## LiBaSrAlO4 in Cmc21
PBE results
crystallographic density D$_x$: 4.52 g/cc
energy relative to the most stable decomposition products: 47 meV/atom
cohesive energy E$_c$: 5.26 eV per atom

## PaInF$_6$ in R$\bar{3}$m, rhombohedral
DD-r2SCANH with spin-orbit coupling results
theoretical energy band gap: 5.4 eV